First-principles data

* clean Ru(0001), reaction SiH(NMe2)3 → Si(NMe2)3* + H* (SiH(NMe2)3 = tris(dimethylamino)silane) at a full inhibitor layer of (dimethylamino)trimethylsilane (bound by SiMe3(NMe2) → SiC5H14N* + ½ H2; 1.9 per nm²), 1.57 nm² of surface per supercell: rev-vdW-DF2//r2SCAN+rVV10 (remark: not checked against measurements; the inhibitors move aside, over an unknown barrier) reaction energy (from the separated reactants to the adsorbed products) -0.90 eV
* I-transfer step from adsorbed CH3I to the Mo(110) surface, CH3I* → CH3* + I*: optB88-vdW//rev-vdW-DF2 (remark: not checked against measurements) reaction energy (each species adsorbed separately) -2.17 eV